Simulation summary

formula  symmetry  system  method  remark  result
Ag2MnO5Si  P4/nmm  -  PBE+U  -  highest spin magnetic moment among all atomic sites 3.940 Bohr magnetons
zinc bismuth titanium oxide ZnBi2TiO6  P4/mmm  -  DFT (LDA)  -  electronic DOS in a window of about ±0.2 eV centered on the Fermi energy 0.062 states/eV per atom; energy relative to the P4mm phase 120.0 meV atom⁻¹
NaAg4Sb2  R-3m  -1.5% uniaxial strain along [1-100]  DFT-PBEsol  -  electronic DOS in a window of about ±0.2 eV centered on the Fermi energy 0.283 states/eV per atom; strain energy 0.750 meV atom⁻¹; longitudinal stress in uniaxial tension (+) or compression (−) -0.775 GPa
IrNiGeSi  Pmc21  +1.2% uniaxial strain along [001]  DFT (LDA)  doubtful  strain energy 1.432 meV atom⁻¹